formula & system & theory & remark & result \\
\hline
hydroxylated monoclinic HfO2(-111), with 2.3 terminal OH and 2.3 bridging OH per nm² & reaction O-H* + NiCp2 → O-Ni(C5H5)* + CpH (first ligand exchange), 1.31 nm² cell & transition-state theory on HSE06-D3(BJ)//r2SCAN+rVV10 & r2SCAN+rVV10 missed its lab check on barriers; a higher saddle may lie on the way; a spin crossing wasn't calculated; the saddle may be that of another motion & log₁₀ of the first-order rate constant for crossing the barrier from an intermediate, in s⁻¹, at 100 °C -3.2; log₁₀ of the first-order rate constant for crossing the barrier from an intermediate, in s⁻¹, at 200 °C 0.4; log₁₀ of the first-order rate constant for crossing the barrier from an intermediate, in s⁻¹, at 300 °C 2.7; log₁₀ of the first-order rate constant for crossing the barrier from an intermediate, in s⁻¹, at 400 °C 4.4 \\
bare W(110) & reaction WF4* → WF3* + F* (further dissociation; following WF6 → WF5* + F* and then WF5* → WF4* + F*; the grafted W is bonded to four W of the surface), 1.13 nm² cell & transition-state theory on RPBE//r2SCAN+rVV10 & not checked against measurements & base-10 logarithm of the barrier-crossing rate constant in s⁻¹ at 100 °C 3.0; base-10 logarithm of the barrier-crossing rate constant in s⁻¹ at 200 °C 5.1; base-10 logarithm of the barrier-crossing rate constant in s⁻¹ at 300 °C 6.5; base-10 logarithm of the barrier-crossing rate constant in s⁻¹ at 400 °C 7.4 \\
OH-terminated amorphous SiO2 (4.1 OH nm⁻²) & reaction O-H* + O-Ta(OEt)4* → (O)2Ta(OEt)3* + EtOH (later ligand exchange; following O-H* + Ta(OEt)5 → O-Ta(OEt)4* + EtOH; the grafted Ta is bonded to one O and one OH of the surface), 1.45 nm² cell & transition-state theory on r2SCAN+rVV10 & this method missed its lab check on barriers; one patch of a glass that a learned potential made; the products lie above the transition state & common logarithm of the barrier-crossing rate coefficient in s⁻¹ at 100 °C 10.0; common logarithm of the barrier-crossing rate coefficient in s⁻¹ at 200 °C 10.7; common logarithm of the barrier-crossing rate coefficient in s⁻¹ at 300 °C 11.1; common logarithm of the barrier-crossing rate coefficient in s⁻¹ at 400 °C 11.4 \\
hydroxylated anatase TiO2(001) surface with a terminal OH density of 4.7 nm⁻² & reaction O-H* + Ti(C5Me5)(OMe)3 → O-Ti(OMe)3* + C5Me5H (first ligand exchange), 1.28 nm² cell & transition-state theory on HSE06-D3(BJ)//r2SCAN+rVV10 & r2SCAN+rVV10 missed its lab check on barriers; a barrierless path may exist; a lower path may exist & log10 of the rate coefficient in s⁻¹ for crossing the barrier out of the adsorbed state at 100 °C -7.7; log10 of the rate coefficient in s⁻¹ for crossing the barrier out of the adsorbed state at 200 °C -3.3; log10 of the rate coefficient in s⁻¹ for crossing the barrier out of the adsorbed state at 300 °C -0.4; log10 of the rate coefficient in s⁻¹ for crossing the barrier out of the adsorbed state at 400 °C 1.6 \\
mixed-dimer GaP(001)-(2×4) surface, otherwise clean & reaction AsH2C(CH3)3(g) + Cl* → AsHC(CH3)3* + HCl(g) (exchange with a surface group; the molecule's H atom bonds to the surface group's Cl atom, and the rest of the molecule stays on the surface) at a surface Ga atom, a neighbouring P bears H, 2.36 nm² cell & transition-state theory on r2SCAN+rVV10 & not checked against measurements; the barrier may be largely the molecule's release from another site; the products lie above the transition state & common logarithm of the rate coefficient in s⁻¹ for reaction from the adsorbed state at T = 400 °C 4.7; common logarithm of the rate coefficient in s⁻¹ for reaction from the adsorbed state at T = 550 °C 6.1; common logarithm of the rate coefficient in s⁻¹ for reaction from the adsorbed state at T = 700 °C 7.1 \\
H/Ge(110) surface, H-covered everywhere but the reaction site & reaction In(CH3)3(g) → In(CH3)2* + CH3* (dissociative adsorption) at two bonded surface atoms (bare Ge and bare Ge), 1.36 nm² cell & transition-state theory on rev-vdW-DF2//r2SCAN+rVV10 & r2SCAN+rVV10 missed its lab check on barriers & log10 of the rate coefficient in s⁻¹ for crossing the barrier out of the adsorbed state at 300 °C 10.4; log10 of the rate coefficient in s⁻¹ for crossing the barrier out of the adsorbed state at 400 °C 10.6; log10 of the rate coefficient in s⁻¹ for crossing the barrier out of the adsorbed state at 500 °C 10.8 \\
Si(001)-(2×1):H surface, apart from the reacting sites & reaction Ge2H5* → GeH* + GeH4(g) (elimination from an adsorbed fragment; the group's GeH3 leaves with one of its own H atoms) at the two atoms of one dimer (Ge-Ge2H5 and Ge-H), 2.36 nm² cell & transition-state theory on RPBE//r2SCAN+rVV10 & not checked against measurements; the products lie above the transition state; this method's largest rise lies between other states & lg(k/s⁻¹), path start → TS, at 400 °C 2.9; lg(k/s⁻¹), path start → TS, at 600 °C 5.2; lg(k/s⁻¹), path start → TS, at 800 °C 6.7; lg(k/s⁻¹), path start → TS, at 1000 °C 7.7 \\
InN (10-10) surface, otherwise clean & reaction OH* → O* + H* (decomposition of an adsorbed fragment; the group's H moves to a surface N atom that is three or more bonds from its site, and its O atom bonds to a surface In atom that is two bonds from its site) at two bonded surface atoms (In-OH and N-H), 1.61 nm² cell & transition-state theory on HSE06-D3(BJ)//r2SCAN+rVV10 & r2SCAN+rVV10 missed its lab check on barriers & base-10 logarithm of the barrier-crossing rate constant in s⁻¹ at 400 °C 4.2; base-10 logarithm of the barrier-crossing rate constant in s⁻¹ at 550 °C 5.6; base-10 logarithm of the barrier-crossing rate constant in s⁻¹ at 700 °C 6.6 \\
Co(0001) clean surface & reaction OMe* + H* → MeOH (ligand's removal by adsorbed hydrogen; following MeOH → OMe* + H*), 0.84 nm² cell & transition-state theory on r2SCAN+rVV10 & not checked against measurements & lg(k/s⁻¹), path start → TS, at 100 °C -7.4; lg(k/s⁻¹), path start → TS, at 200 °C -2.9; lg(k/s⁻¹), path start → TS, at 300 °C 0.1; lg(k/s⁻¹), path start → TS, at 400 °C 2.2 \\
β-Si3N4(0001) with surface group densities of 6.0 nm⁻² for NH2 and 6.0 nm⁻² for NH & etch step (*N)2(*NH)Si(CF3) + HCl(g) → (*N)2(*NH)SiCl + CHF3(g) (HCl replacing CF3), 1.50 nm² cell & transition-state theory on r2SCAN+rVV10 & this method missed its lab check on barriers; a higher saddle may lie on the way; a proton is already shared or passed in the adsorbed state & common logarithm of the rate coefficient in s⁻¹ for crossing the barrier from the adsorbed state at 25 °C -34.3; common logarithm of the rate coefficient in s⁻¹ for crossing the barrier from the adsorbed state at 250 °C -13.6; common logarithm of the rate coefficient in s⁻¹ for crossing the barrier from the adsorbed state at 600 °C -2.4 \\
Re(0001) with its terrace covered by 8.6 F per nm² & etch step *ReF4 + *F → ReF5(g) (the Re is an adatom, and takes F from the terrace), 1.05 nm² cell & transition-state theory on r2SCAN+rVV10 & not checked against measurements; the products lie above the transition state; the reference surface relaxed to a lower form; the surface rearranged as it relaxed & log10 of the first-order rate constant k (s⁻¹) for crossing the barrier at 25 °C 1.6; log10 of the first-order rate constant k (s⁻¹) for crossing the barrier at 250 °C 6.1; log10 of the first-order rate constant k (s⁻¹) for crossing the barrier at 600 °C 8.5 \\
otherwise clean Si(001)-2×1 & reaction AsH* → As* + H* (decomposition of an adsorbed fragment; the group's H moves to a surface Si atom that is two bonds from its site) bridging the two atoms of one dimer (Si and Si), 2.36 nm² cell & transition-state theory on rev-vdW-DF2//r2SCAN+rVV10 & r2SCAN+rVV10 missed its lab check on barriers; a spin crossing wasn't calculated; the path was followed in a higher electronic state & base-10 logarithm of the barrier-crossing rate constant in s⁻¹ at 400 °C 8.7; base-10 logarithm of the barrier-crossing rate constant in s⁻¹ at 600 °C 9.6; base-10 logarithm of the barrier-crossing rate constant in s⁻¹ at 800 °C 10.2; base-10 logarithm of the barrier-crossing rate constant in s⁻¹ at 1000 °C 10.6 \\
bare InAs(110) & etch step Br2(g) → Br (on 1 As) + Br (on 1 In) (Br2 breaking its Br-Br bond), 1.57 nm² cell & transition-state theory on HSE06-D3(BJ)//r2SCAN+rVV10 & not checked against measurements; a barrierless path may exist; the saddle may be that of another motion & common logarithm of the rate coefficient in s⁻¹ for crossing the barrier from the adsorbed state at 25 °C 10.8; common logarithm of the rate coefficient in s⁻¹ for crossing the barrier from the adsorbed state at 250 °C 11.5; common logarithm of the rate coefficient in s⁻¹ for crossing the barrier from the adsorbed state at 600 °C 11.8 \\
amorphous Si2N2O with 1.7 NH2, 3.4 OH and 3.4 NH per nm² & reaction NH2* + MeOH → OMe* + NH3 (surface group's replacement), 1.18 nm² cell & transition-state theory on r2SCAN+rVV10 & not checked against measurements; a more strongly bound state lies off this path; its edge-sharing tetrahedra may be unusually reactive; one patch of a glass that a learned potential made; the gas binds more strongly elsewhere, from where a barrier would be higher & common logarithm of the rate coefficient in s⁻¹ for reaction from the adsorbed state at T = 100 °C -1.6; common logarithm of the rate coefficient in s⁻¹ for reaction from the adsorbed state at T = 200 °C 1.3; common logarithm of the rate coefficient in s⁻¹ for reaction from the adsorbed state at T = 300 °C 3.2; common logarithm of the rate coefficient in s⁻¹ for reaction from the adsorbed state at T = 400 °C 4.6 \\
clean a-Al2O3 & ligand transfer O* + TiF4 → O-TiF3* + F*, which hands F to a top Al atom (originally bonded to 3 O), 1.11 nm² cell & transition-state theory on HSE06-D3(BJ)//r2SCAN+rVV10 & not checked against measurements; a higher saddle may lie on the way; one patch of a glass that a learned potential made & log10 of the unimolecular rate constant in s⁻¹ at 150 °C, adsorbed state to transition state 6.0; log10 of the unimolecular rate constant in s⁻¹ at 250 °C, adsorbed state to transition state 7.2; log10 of the unimolecular rate constant in s⁻¹ at 350 °C, adsorbed state to transition state 8.1 \\
clean In2O3(111) slab with the bixbyite structure & ligand transfer O* + SOF2 → O-SOF* + F*, which hands F to a top In atom (originally bonded to 5 O), 1.78 nm² cell & transition-state theory on r2SCAN+rVV10 & not checked against measurements; a higher saddle may lie on the way; a ligand has nearly transferred in the adsorbed state & log10 of the unimolecular rate constant in s⁻¹ at 150 °C, adsorbed state to transition state 0.5; log10 of the unimolecular rate constant in s⁻¹ at 250 °C, adsorbed state to transition state 2.9; log10 of the unimolecular rate constant in s⁻¹ at 350 °C, adsorbed state to transition state 4.6 \\